bare Mo(110) versus methylated amorphous SiO2 (a model of SiOCH), with 2.8 Si-CH3 and 1.4 OH per nm², initial uptake of tricarbonyl(2,3-dimethylbutadiene)ruthenium with no inhibitor, precursor at 10 Pa
functional: transition-state theory on optB88-vdW//r²SCAN+rVV10 (no better than guessing on published processes)
remark: r2SCAN+rVV10 missed its lab check on sticking probabilities; first steps on ideal surfaces, not a film's selectivity; one patch of a glass that a learned potential made; the limits are for a further step that takes 1 s or no time; the slab may have a lower form; this approach missed its lab check on selectivity; uptake on Mo(110) may be too high; uptake on SiOCH may be too low
lower limit of log10 r_uptake(Mo(110)) − log10 r_uptake(SiOCH) at 250 °C: 9.7
lower limit of log10 r_uptake(Mo(110)) − log10 r_uptake(SiOCH) at 350 °C: 9.2
upper estimate of log10 of the uptake rate on Mo(110) relative to SiOCH at 250 °C: 11.5
upper estimate of log10 of the uptake rate on Mo(110) relative to SiOCH at 350 °C: 11.7